First-principles data

Al_S in free-standing monolayer 1T-HfS2 / HSE06 hybrid DFT (remark: such sites, shapes and spins missed their lab check) / height of the Al atom above the outermost atomic plane (q = +1) 0.97 Å / Bader partial charge on the Al atom, cell charge +1 0.55 e / total magnetic moment (spin only) in charge state -1 2 Bohr magnetons / nearest-neighbor Al–Hf distance in charge state -1 2.86 Å / Bader partial charge on the Al atom, cell charge -1 -0.32 e